DFT results

| Crystal | Symmetry | Method | Result |
|---|---|---|---|
| SrMgPdAg | #160 | r2SCAN meta-GGA | electrons per atom (filled shells, Pd 4d) 9.7; band centre from the Fermi level (filled shells, Pd 4d) -2.70 eV; electrons per atom (filled shells, Ag 4d) 9.9; band centre from the Fermi level (filled shells, Ag 4d) -5.20 eV |
| Rb2Nb3O5Cl7 | C2/c | r2SCAN meta-GGA | electrons per atom (filled shells, Cl 3p) 5.5; band centre from the valence band top (filled shells, Cl 3p) -1.14 eV |